Simulation summary

| compound | symmetry | method | undoped Seebeck coefficient (a, 300 K) [μV/K] | undoped Seebeck coefficient (a, 600 K) [μV/K] | undoped Seebeck coefficient (a, 900 K) [μV/K] | undoped Seebeck coefficient (b, 300 K) [μV/K] | undoped Seebeck coefficient (b, 600 K) [μV/K] | undoped Seebeck coefficient (b, 900 K) [μV/K] |
|---|---|---|---|---|---|---|---|---|
| TaNiB2 | Pnma | HSE06 + spin-orbit coupling | 0 | 1 | 1 | 5 | 11 | 16 |